DFT results

Task: estimate the hybrid DFT (HSE06) result for substitutional Fe on the Ga site near the interface of SiO$_2$ on the polar faces of GaN (3.2 Å into the GaN from interface 1, the Ga face, (0001), of GaN against SiO2) (remark: one site in one model; one charge is only metastable).
Answer: (+1/0) charge transition level above the VBM of GaN -0.11 eV